Relaxed structures from a DFT study of Mo at the coincidence interface of Rh(111) with Ta-terminated WC-type TaN(0001)

They can include metastable forms and reference structures, such as a clean host or a free molecule. Learned potentials proposed many of the starting structures, and made any amorphous part.

A periodic cell (MoN39Rh95Ta52), relaxed in r2SCAN with the first 42 atoms held:
187
Lattice="10.7495 0 0 -5.3747 9.3093 0 -5.3747 3.1031 24.1894" pbc="T T T"
Rh 2.995 0.157 0.047
Rh 0.379 0.377 0.047
Rh -3.879 7.311 0.047
N 0.799 2.875 20.367
N 3.673 3.554 20.371
N -4.192 4.278 20.402
N -1.276 5.026 20.371
N 1.623 5.718 20.35
N -6.252 6.426 20.367
N -3.349 7.147 20.393
N -0.427 7.853 20.367
N 2.473 8.575 20.371
N -5.403 9.31 20.393
N -2.502 10.007 20.393
N 0.404 10.711 20.402
N -7.465 11.475 20.402
Ta 0.372 4.586 21.834
Ta 3.23 5.201 21.834
Ta 1.268 7.368 21.834
Ta -3.751 8.821 21.839
Ta 5.277 3.033 21.867
Ta -2.529 3.896 21.867
Ta -4.65 5.93 21.858
Ta -1.665 6.715 21.858
Ta -6.618 8.068 21.858
Ta -0.798 9.489 21.858
Ta -8.628 10.225 21.867
Ta -5.806 11.045 21.858
Ta -2.97 11.681 21.858
Rh 0.361 3.271 24.041
Rh 3.103 3.512 24.026
Rh -1.027 5.54 24.026
Rh 1.623 5.718 23.971
Rh -6.376 5.848 24.041
Rh 0.135 8.035 24.041
Rh -7.955 8.103 24.026
Rh -5.049 8.054 24.039
Rh -2.438 8.081 24.039
Rh -3.767 10.329 24.039
Rh -3.614 5.725 24.094
Rh -6.501 10.251 24.094
Rh -1.139 10.488 24.094
Rh 5.685 1.817 2.126
Rh 8.348 1.877 2.126
Rh 4.305 4.124 2.134
Rh -1.097 4.195 2.135
Rh 1.635 4.167 2.122
Rh 6.965 4.153 2.126
Rh 0.275 6.485 2.121
Rh 2.963 6.505 2.122
Rh 1.665 8.838 2.134
Rh 3.002 1.796 2.167
Rh 0.29 1.898 2.175
Rh -2.462 6.488 2.168
Rh 5.6 6.474 2.176
Rh -3.75 8.823 2.246
Rh -1.017 8.784 2.176
Rh 4.333 8.873 2.167
Rh -1.069 1.091 4.321
Rh 4.335 1.056 4.32
Rh 7.013 1.059 4.324
Rh -2.409 3.408 4.325
Rh 0.284 3.412 4.34
Rh 2.96 3.388 4.34
Rh 5.642 3.382 4.324
Rh -3.772 5.703 4.321
Rh -1.063 5.727 4.34
Rh 1.624 5.719 4.324
Rh 4.291 5.711 4.34
Rh 0.297 8.033 4.339
Rh 2.974 8.043 4.339
Rh 1.626 1.074 4.377
Rh -5.104 8.045 4.378
Rh -2.401 8.04 4.377
Rh -1.067 2.607 6.512
Rh 1.603 2.634 6.544
Rh 4.29 2.626 6.511
Rh 6.997 2.616 6.492
Rh 5.663 4.946 6.512
Rh -2.391 4.957 6.51
Rh 4.303 7.245 6.543
Rh -1.04 7.28 6.542
Rh 0.272 9.605 6.512
Rh 2.968 9.577 6.51
Rh 0.284 4.948 6.554
Rh 2.96 4.945 6.553
Rh -3.74 7.286 6.56
Rh 1.623 7.266 6.553
Rh -5.091 9.58 6.559
Rh -2.427 9.603 6.561
Rh 0.258 1.782 8.738
Rh 2.917 1.847 8.72
Rh 8.329 1.786 8.657
Rh 5.609 1.879 8.657
Rh -1.039 4.142 8.712
Rh -3.699 4.187 8.657
Rh 4.32 4.205 8.713
Rh -5.035 6.508 8.737
Rh -2.379 6.534 8.719
Mo -3.752 8.823 8.727
Rh 1.586 8.815 8.713
Rh 4.328 8.78 8.719
Rh -1.106 8.869 8.738
Rh 1.624 4.163 8.765
Rh 0.272 6.497 8.766
Rh 2.969 6.503 8.765
Rh -2.366 3.288 10.817
Rh 5.725 3.485 10.819
Rh 1.509 10.393 10.819
Rh 0.343 3.315 11.02
Rh 3.054 3.517 11.03
Rh -0.999 5.582 11.031
Rh -3.608 5.692 10.97
Rh 4.343 5.815 11.018
Rh -5.068 8.018 11.008
Rh 0.18 8.031 11.02
Rh -2.397 8.087 11.008
Rh 2.814 8.062 11.031
Rh -6.537 10.267 10.971
Rh -3.791 10.365 11.01
Rh -1.109 10.514 10.972
Rh 1.623 5.72 11.117
Ta -0.437 1.733 13.207
Ta 2.414 2.378 13.215
Ta 5.286 3.035 13.197
Ta -2.531 3.888 13.196
Ta 0.372 4.582 13.245
Ta 3.234 5.202 13.245
Ta -4.644 5.926 13.207
Ta -1.667 6.704 13.215
Ta 1.265 7.371 13.245
Ta 4.122 8.073 13.215
Ta -3.752 8.821 13.203
Ta -0.8 9.495 13.207
Ta 2.115 10.23 13.197
N -2.087 2.162 14.668
N 0.802 2.874 14.7
N 3.675 3.553 14.698
N -4.191 4.282 14.668
N -1.277 5.024 14.697
N 1.624 5.718 14.723
N 4.498 6.428 14.7
N -3.35 7.147 14.665
N -0.428 7.852 14.7
N 2.473 8.576 14.698
N -5.401 9.311 14.666
N -2.502 10.005 14.666
N 0.4 10.71 14.668
Ta 2.453 2.369 16.097
Ta 5.344 3.083 16.091
Ta -2.518 3.813 16.09
Ta 0.379 4.529 16.108
Ta 3.275 5.235 16.108
Ta -4.587 5.954 16.094
Ta -1.691 6.674 16.097
Ta 1.215 7.39 16.108
Ta -6.641 8.111 16.097
Ta -3.751 8.821 16.086
Ta -0.85 9.531 16.094
Ta 2.045 10.257 16.09
Ta -5.816 10.979 16.094
N 0.797 2.853 17.534
N 3.694 3.558 17.534
N -4.17 4.282 17.533
N -1.282 5.005 17.534
N 1.623 5.718 17.536
N -6.231 6.435 17.534
N -3.345 7.15 17.531
N -0.445 7.867 17.534
N 2.459 8.591 17.534
N -5.402 9.305 17.531
N -2.507 10.009 17.531
N 0.389 10.728 17.533
N -7.473 11.454 17.533
Ta 5.344 3.083 18.978
Ta -2.519 3.814 18.978
Ta 0.379 4.529 18.964
Ta 3.275 5.235 18.964
Ta -4.587 5.953 18.973
Ta -1.691 6.674 18.971
Ta 1.216 7.39 18.965
Ta -6.641 8.11 18.971
Ta -3.751 8.821 18.971
Ta -0.85 9.531 18.973
Ta -8.704 10.258 18.978
Ta -5.817 10.979 18.973
Ta -2.922 11.679 18.971

A periodic cell (MoN39Rh95Ta52), relaxed in r2SCAN with the first 42 atoms held:
187
Lattice="10.7495 0 0 -5.3747 9.3093 0 -5.3747 3.1031 24.1894" pbc="T T T"
Rh 2.995 0.157 0.047
Rh 0.379 0.377 0.047
Rh -3.879 7.311 0.047
N 0.799 2.875 20.367
N 3.673 3.554 20.371
N -4.192 4.278 20.402
N -1.276 5.026 20.371
N 1.623 5.718 20.35
N -6.252 6.426 20.367
N -3.349 7.147 20.393
N -0.427 7.853 20.367
N 2.473 8.575 20.371
N -5.403 9.31 20.393
N -2.502 10.007 20.393
N 0.404 10.711 20.402
N -7.465 11.475 20.402
Ta 0.372 4.586 21.834
Ta 3.23 5.201 21.834
Ta 1.268 7.368 21.834
Ta -3.751 8.821 21.839
Ta 5.277 3.033 21.867
Ta -2.529 3.896 21.867
Ta -4.65 5.93 21.858
Ta -1.665 6.715 21.858
Ta -6.618 8.068 21.858
Ta -0.798 9.489 21.858
Ta -8.628 10.225 21.867
Ta -5.806 11.045 21.858
Ta -2.97 11.681 21.858
Rh 0.361 3.271 24.041
Rh 3.103 3.512 24.026
Rh -1.027 5.54 24.026
Rh 1.623 5.718 23.971
Rh -6.376 5.848 24.041
Rh 0.135 8.035 24.041
Rh -7.955 8.103 24.026
Rh -5.049 8.054 24.039
Rh -2.438 8.081 24.039
Rh -3.767 10.329 24.039
Rh -3.614 5.725 24.094
Rh -6.501 10.251 24.094
Rh -1.139 10.488 24.094
Rh 5.684 1.812 2.131
Rh 8.346 1.874 2.13
Rh 4.307 4.12 2.133
Rh -1.102 4.191 2.135
Rh 1.634 4.163 2.117
Rh 6.963 4.151 2.133
Rh 0.271 6.482 2.12
Rh 2.963 6.502 2.12
Rh 1.663 8.835 2.135
Rh 3.001 1.792 2.163
Rh 0.287 1.893 2.174
Rh -2.465 6.482 2.17
Rh 5.601 6.469 2.178
Rh -3.752 8.817 2.245
Rh -1.02 8.78 2.176
Rh 4.33 8.87 2.167
Rh 4.313 1.048 4.323
Rh 7.009 1.05 4.326
Rh -1.052 1.084 4.324
Rh -2.409 3.399 4.328
Rh 0.283 3.408 4.337
Rh 2.957 3.383 4.336
Rh 5.639 3.374 4.327
Rh -3.771 5.711 4.348
Rh -1.059 5.721 4.34
Rh 1.622 5.703 4.301
Rh 4.284 5.705 4.339
Rh 0.297 8.026 4.337
Rh 2.967 8.035 4.335
Rh 1.625 1.071 4.376
Rh -5.112 8.041 4.379
Rh -2.399 8.036 4.38
Rh -1.074 2.599 6.515
Rh 1.598 2.625 6.548
Rh 4.287 2.619 6.507
Rh 6.993 2.613 6.484
Rh -2.384 4.942 6.517
Rh 0.287 4.943 6.545
Rh 2.949 4.943 6.543
Rh 5.65 4.934 6.517
Rh 4.301 7.24 6.543
Rh -3.746 7.266 6.544
Rh -1.049 7.27 6.542
Rh -5.113 9.586 6.539
Rh -2.411 9.603 6.54
Rh 0.292 9.586 6.542
Rh 2.947 9.56 6.524
Rh 1.619 7.263 6.564
Rh 0.239 1.788 8.734
Rh 8.303 1.763 8.663
Rh 2.926 1.851 8.713
Rh 5.612 1.872 8.653
Rh -1.044 4.131 8.714
Rh 4.316 4.198 8.71
Rh 7.047 4.173 8.656
Rh -2.38 6.513 8.715
Rh 5.694 6.491 8.732
Rh -3.761 8.817 8.724
Mo 1.584 8.811 8.718
Rh 4.283 8.775 8.72
Rh -1.072 8.862 8.738
Rh 1.619 4.163 8.765
Rh 0.275 6.506 8.767
Rh 2.953 6.507 8.771
Rh -2.376 3.276 10.824
Rh 5.721 3.476 10.818
Rh 1.489 10.389 10.836
Rh 0.336 3.306 11.019
Rh 3.051 3.511 11.022
Rh -1.009 5.566 11.029
Rh -3.619 5.682 10.96
Rh 4.342 5.802 11.016
Rh -5.072 8.013 11.016
Rh 0.157 7.996 11.025
Rh 2.817 8.034 11.009
Rh -2.412 8.083 11.014
Rh -6.554 10.256 10.979
Rh -3.801 10.347 11.009
Rh -1.116 10.505 10.966
Rh 1.616 5.713 11.123
Ta -0.431 1.73 13.207
Ta 2.409 2.369 13.207
Ta 5.287 3.036 13.198
Ta -2.53 3.892 13.197
Ta 0.368 4.585 13.245
Ta 3.234 5.199 13.243
Ta -4.642 5.932 13.205
Ta -1.67 6.713 13.208
Ta 1.273 7.375 13.248
Ta -6.612 8.078 13.214
Ta -3.748 8.824 13.206
Ta -0.796 9.497 13.205
Ta 2.126 10.219 13.209
N -2.085 2.163 14.668
N 0.802 2.873 14.7
N 3.676 3.554 14.697
N -4.189 4.284 14.666
N -1.275 5.024 14.698
N 1.625 5.719 14.721
N 4.501 6.429 14.699
N -3.348 7.149 14.667
N -0.427 7.854 14.7
N 2.473 8.58 14.704
N -5.401 9.308 14.668
N -2.502 10.007 14.666
N 0.402 10.71 14.668
Ta 2.454 2.371 16.095
Ta 5.345 3.084 16.09
Ta -2.517 3.814 16.09
Ta 0.381 4.529 16.107
Ta 3.277 5.236 16.107
Ta -4.585 5.954 16.093
Ta -1.689 6.675 16.095
Ta 1.216 7.391 16.109
Ta -6.64 8.11 16.097
Ta -3.75 8.822 16.087
Ta -0.849 9.532 16.093
Ta 2.046 10.259 16.093
Ta -5.815 10.979 16.094
N 0.798 2.853 17.534
N 3.695 3.559 17.534
N -4.17 4.282 17.533
N -1.281 5.005 17.534
N 1.624 5.719 17.536
N -6.23 6.435 17.534
N -3.343 7.15 17.531
N -0.444 7.867 17.534
N 2.459 8.591 17.536
N -5.401 9.305 17.532
N -2.507 10.01 17.531
N 0.39 10.728 17.534
N -7.471 11.455 17.534
Ta 5.344 3.083 18.977
Ta -2.519 3.814 18.978
Ta 0.379 4.529 18.964
Ta 3.276 5.235 18.964
Ta -4.586 5.954 18.973
Ta -1.69 6.674 18.971
Ta 1.216 7.391 18.965
Ta -6.641 8.11 18.971
Ta -3.751 8.821 18.971
Ta -0.85 9.532 18.973
Ta -8.704 10.258 18.978
Ta -5.817 10.979 18.973
Ta -2.922 11.68 18.97

A periodic cell (MoN39Rh95Ta52), relaxed in r2SCAN with the first 42 atoms held:
187
Lattice="10.7495 0 0 -5.3747 9.3093 0 -5.3747 3.1031 24.1894" pbc="T T T"
Rh 2.995 0.157 0.047
Rh 0.379 0.377 0.047
Rh -3.879 7.311 0.047
N 0.799 2.875 20.367
N 3.673 3.554 20.371
N -4.192 4.278 20.402
N -1.276 5.026 20.371
N 1.623 5.718 20.35
N -6.252 6.426 20.367
N -3.349 7.147 20.393
N -0.427 7.853 20.367
N 2.473 8.575 20.371
N -5.403 9.31 20.393
N -2.502 10.007 20.393
N 0.404 10.711 20.402
N -7.465 11.475 20.402
Ta 0.372 4.586 21.834
Ta 3.23 5.201 21.834
Ta 1.268 7.368 21.834
Ta -3.751 8.821 21.839
Ta 5.277 3.033 21.867
Ta -2.529 3.896 21.867
Ta -4.65 5.93 21.858
Ta -1.665 6.715 21.858
Ta -6.618 8.068 21.858
Ta -0.798 9.489 21.858
Ta -8.628 10.225 21.867
Ta -5.806 11.045 21.858
Ta -2.97 11.681 21.858
Rh 0.361 3.271 24.041
Rh 3.103 3.512 24.026
Rh -1.027 5.54 24.026
Rh 1.623 5.718 23.971
Rh -6.376 5.848 24.041
Rh 0.135 8.035 24.041
Rh -7.955 8.103 24.026
Rh -5.049 8.054 24.039
Rh -2.438 8.081 24.039
Rh -3.767 10.329 24.039
Rh -3.614 5.725 24.094
Rh -6.501 10.251 24.094
Rh -1.139 10.488 24.094
Rh 5.684 1.824 2.13
Rh 8.351 1.885 2.126
Rh 4.307 4.13 2.134
Rh -1.1 4.202 2.124
Rh 1.638 4.173 2.123
Rh 6.963 4.162 2.135
Rh 0.276 6.493 2.12
Rh 2.965 6.511 2.122
Rh 1.666 8.845 2.131
Rh 3.005 1.803 2.168
Rh 0.288 1.904 2.17
Rh -2.463 6.494 2.168
Rh 5.6 6.48 2.179
Rh -3.75 8.827 2.242
Rh -1.017 8.794 2.18
Rh 4.333 8.88 2.17
Rh -1.056 1.094 4.345
Rh 4.323 1.061 4.346
Rh 7.023 1.075 4.3
Rh -2.405 3.417 4.323
Rh 0.287 3.425 4.335
Rh 2.96 3.4 4.34
Rh 5.644 3.392 4.328
Rh -3.765 5.728 4.349
Rh -1.058 5.724 4.313
Rh 1.623 5.731 4.325
Rh 4.29 5.722 4.339
Rh 0.3 8.044 4.338
Rh 2.971 8.053 4.339
Rh 1.617 1.095 4.351
Rh -2.397 8.05 4.375
Rh -5.102 8.058 4.379
Rh -1.065 2.627 6.517
Rh 1.609 2.638 6.54
Rh 6.998 2.623 6.486
Rh 4.296 2.651 6.513
Rh -2.379 4.967 6.508
Rh 0.289 4.966 6.543
Rh 5.665 4.954 6.52
Rh -3.742 7.278 6.539
Rh 4.307 7.267 6.549
Rh -5.097 9.606 6.537
Rh 0.27 9.612 6.53
Rh 2.959 9.593 6.51
Rh 2.957 4.961 6.556
Rh -1.037 7.305 6.556
Rh 1.63 7.278 6.551
Rh -2.39 9.612 6.563
Rh 0.259 1.811 8.733
Rh 8.327 1.804 8.657
Rh 2.94 1.86 8.712
Rh 5.602 1.883 8.664
Rh -3.695 4.197 8.66
Rh -1.033 4.167 8.705
Rh 4.323 4.219 8.713
Rh -5.037 6.51 8.737
Rh -2.362 6.552 8.715
Rh -3.733 8.837 8.723
Rh 1.567 8.834 8.725
Rh 4.314 8.799 8.716
Mo -1.088 8.881 8.72
Rh 1.628 4.182 8.768
Rh 0.274 6.523 8.765
Rh 2.967 6.519 8.768
Rh -2.358 3.317 10.807
Rh 5.733 3.518 10.836
Rh 1.515 10.43 10.835
Rh 0.351 3.332 11.015
Rh 3.062 3.536 11.029
Rh -0.985 5.609 11.032
Rh -3.6 5.715 10.967
Rh 4.342 5.845 11.024
Rh -5.056 8.039 11.014
Rh -2.405 8.104 11.001
Rh 0.196 8.066 11.005
Rh 2.814 8.084 11.035
Rh -6.534 10.288 10.96
Rh -3.784 10.372 11.02
Rh -1.101 10.543 10.963
Rh 1.633 5.739 11.117
Ta -0.435 1.729 13.205
Ta 2.406 2.37 13.209
Ta 5.286 3.029 13.2
Ta -2.533 3.884 13.194
Ta 0.369 4.583 13.243
Ta 3.237 5.194 13.246
Ta -4.644 5.926 13.207
Ta -1.675 6.708 13.214
Ta 1.27 7.365 13.247
Ta 4.133 8.065 13.212
Ta -3.762 8.822 13.21
Ta -0.811 9.482 13.205
Ta 2.118 10.217 13.201
N -2.088 2.156 14.666
N 0.8 2.871 14.699
N 3.676 3.551 14.699
N -4.191 4.277 14.667
N -1.279 5.02 14.696
N 1.623 5.716 14.721
N 4.499 6.424 14.702
N -3.353 7.145 14.669
N -0.431 7.849 14.702
N 2.471 8.569 14.7
N -5.402 9.306 14.669
N -2.505 10.003 14.666
N 0.4 10.702 14.665
Ta 2.452 2.368 16.096
Ta 5.344 3.08 16.09
Ta -2.519 3.81 16.089
Ta 0.378 4.526 16.107
Ta 3.276 5.232 16.108
Ta -4.587 5.95 16.094
Ta -1.692 6.671 16.097
Ta 1.214 7.387 16.108
Ta -6.642 8.106 16.097
Ta -3.752 8.819 16.089
Ta -0.851 9.528 16.092
Ta 2.044 10.254 16.091
Ta -5.818 10.976 16.093
N 0.796 2.851 17.533
N 3.694 3.556 17.534
N -4.171 4.28 17.533
N -1.283 5.002 17.534
N 1.623 5.716 17.536
N -6.231 6.433 17.534
N -3.345 7.148 17.532
N -0.445 7.864 17.534
N 2.458 8.589 17.535
N -5.403 9.303 17.532
N -2.508 10.008 17.531
N 0.389 10.725 17.533
N -7.473 11.452 17.533
Ta 5.344 3.082 18.978
Ta -2.519 3.812 18.977
Ta 0.378 4.528 18.964
Ta 3.275 5.234 18.964
Ta -4.587 5.952 18.973
Ta -1.691 6.673 18.971
Ta 1.215 7.389 18.965
Ta -6.641 8.109 18.971
Ta -3.752 8.82 18.972
Ta -0.85 9.53 18.973
Ta -8.704 10.256 18.978
Ta -5.817 10.978 18.972
Ta -2.923 11.678 18.971

A periodic cell (MoN39Rh95Ta52), relaxed in r2SCAN with the first 42 atoms held:
187
Lattice="10.7495 0 0 -5.3747 9.3093 0 -5.3747 3.1031 24.1894" pbc="T T T"
Rh 2.995 0.157 0.047
Rh 0.379 0.377 0.047
Rh -3.879 7.311 0.047
N 0.799 2.875 20.367
N 3.673 3.554 20.371
N -4.192 4.278 20.402
N -1.276 5.026 20.371
N 1.623 5.718 20.35
N -6.252 6.426 20.367
N -3.349 7.147 20.393
N -0.427 7.853 20.367
N 2.473 8.575 20.371
N -5.403 9.31 20.393
N -2.502 10.007 20.393
N 0.404 10.711 20.402
N -7.465 11.475 20.402
Ta 0.372 4.586 21.834
Ta 3.23 5.201 21.834
Ta 1.268 7.368 21.834
Ta -3.751 8.821 21.839
Ta 5.277 3.033 21.867
Ta -2.529 3.896 21.867
Ta -4.65 5.93 21.858
Ta -1.665 6.715 21.858
Ta -6.618 8.068 21.858
Ta -0.798 9.489 21.858
Ta -8.628 10.225 21.867
Ta -5.806 11.045 21.858
Ta -2.97 11.681 21.858
Rh 0.361 3.271 24.041
Rh 3.103 3.512 24.026
Rh -1.027 5.54 24.026
Rh 1.623 5.718 23.971
Rh -6.376 5.848 24.041
Rh 0.135 8.035 24.041
Rh -7.955 8.103 24.026
Rh -5.049 8.054 24.039
Rh -2.438 8.081 24.039
Rh -3.767 10.329 24.039
Rh -3.614 5.725 24.094
Rh -6.501 10.251 24.094
Rh -1.139 10.488 24.094
Rh 5.684 1.819 2.133
Rh 8.347 1.88 2.134
Rh 4.308 4.124 2.132
Rh -1.099 4.196 2.131
Rh 1.638 4.168 2.12
Rh 6.965 4.155 2.134
Rh 0.275 6.487 2.125
Rh 2.965 6.507 2.121
Rh 1.665 8.843 2.13
Rh 3.006 1.8 2.17
Rh 0.289 1.901 2.169
Rh -2.463 6.486 2.169
Rh 5.602 6.473 2.179
Rh -3.75 8.823 2.237
Rh -1.017 8.789 2.177
Rh 4.332 8.876 2.164
Rh 4.321 1.05 4.348
Rh -1.054 1.085 4.344
Rh 7.013 1.058 4.326
Rh -2.404 3.412 4.328
Rh 0.285 3.409 4.314
Rh 2.957 3.395 4.34
Rh 5.642 3.387 4.326
Rh -1.056 5.73 4.34
Rh 1.624 5.722 4.324
Rh 4.287 5.715 4.34
Rh 0.3 8.033 4.338
Rh 2.981 8.05 4.314
Rh 1.625 1.077 4.373
Rh -3.766 5.722 4.35
Rh -5.105 8.048 4.375
Rh -2.409 8.046 4.352
Rh -1.063 2.617 6.512
Rh 1.602 2.637 6.54
Rh 4.289 2.633 6.518
Rh 7.002 2.618 6.49
Rh -2.387 4.952 6.512
Rh 5.658 4.95 6.52
Rh -3.736 7.272 6.54
Rh 4.302 7.254 6.541
Rh -5.105 9.594 6.543
Rh -2.412 9.608 6.536
Rh 0.281 9.608 6.514
Rh 2.962 9.572 6.509
Rh 2.959 4.949 6.551
Rh 0.29 4.964 6.565
Rh -1.029 7.277 6.561
Rh 1.618 7.261 6.56
Rh 0.252 1.807 8.732
Rh 8.325 1.792 8.657
Rh 2.93 1.86 8.716
Rh 5.614 1.884 8.657
Rh -3.696 4.186 8.658
Rh -1.033 4.159 8.716
Rh 4.318 4.21 8.715
Rh -2.351 6.519 8.72
Rh 5.701 6.498 8.735
Rh -3.75 8.822 8.721
Rh 1.568 8.801 8.722
Rh 4.307 8.783 8.714
Rh -1.085 8.861 8.729
Rh 1.618 4.189 8.773
Mo 0.268 6.498 8.751
Rh 2.946 6.505 8.775
Rh -2.363 3.288 10.824
Rh 5.73 3.49 10.823
Rh 1.513 10.405 10.821
Rh 0.352 3.315 11.033
Rh 3.066 3.522 11.036
Rh -1.002 5.57 11.021
Rh -3.604 5.693 10.968
Rh 4.345 5.823 11.025
Rh -5.057 8.023 11.009
Rh -2.395 8.089 11.022
Rh 0.194 8.051 10.991
Rh 2.812 8.071 11.041
Rh -6.535 10.272 10.96
Rh -3.785 10.359 11.008
Rh -1.104 10.513 10.965
Rh 1.638 5.717 11.103
Ta -0.436 1.729 13.206
Ta 2.403 2.369 13.21
Ta 5.282 3.033 13.198
Ta -2.535 3.885 13.199
Ta 0.366 4.586 13.247
Ta 3.236 5.195 13.247
Ta -4.644 5.927 13.206
Ta -1.672 6.72 13.21
Ta 1.265 7.367 13.245
Ta -6.614 8.068 13.211
Ta -3.753 8.822 13.206
Ta -0.809 9.495 13.208
Ta 2.116 10.222 13.197
N -2.089 2.16 14.666
N 0.799 2.872 14.7
N 3.674 3.552 14.699
N -4.193 4.281 14.668
N -1.278 5.022 14.698
N 1.622 5.718 14.723
N 4.498 6.426 14.701
N -3.351 7.147 14.666
N -0.431 7.852 14.7
N 2.471 8.574 14.697
N -5.402 9.309 14.668
N -2.504 10.005 14.667
N 0.398 10.708 14.667
Ta 2.451 2.369 16.096
Ta 5.343 3.082 16.091
Ta -2.519 3.812 16.09
Ta 0.378 4.527 16.108
Ta 3.275 5.234 16.108
Ta -4.588 5.953 16.094
Ta -1.692 6.673 16.096
Ta 1.214 7.389 16.107
Ta -6.643 8.109 16.096
Ta -3.752 8.82 16.088
Ta -0.851 9.53 16.094
Ta 2.044 10.256 16.09
Ta -5.818 10.977 16.093
N 0.796 2.852 17.534
N 3.694 3.558 17.534
N -4.171 4.281 17.534
N -1.283 5.004 17.534
N 1.623 5.717 17.536
N -6.232 6.434 17.534
N -3.345 7.149 17.531
N -0.445 7.866 17.534
N 2.458 8.591 17.534
N -5.403 9.304 17.532
N -2.508 10.009 17.532
N 0.389 10.727 17.534
N -7.473 11.453 17.533
Ta 5.343 3.083 18.978
Ta -2.519 3.813 18.978
Ta 0.378 4.528 18.964
Ta 3.275 5.234 18.964
Ta -4.587 5.953 18.973
Ta -1.691 6.674 18.971
Ta 1.215 7.39 18.964
Ta -6.642 8.11 18.971
Ta -3.752 8.821 18.971
Ta -0.851 9.531 18.973
Ta -8.705 10.257 18.977
Ta -5.818 10.978 18.972
Ta -2.923 11.679 18.971
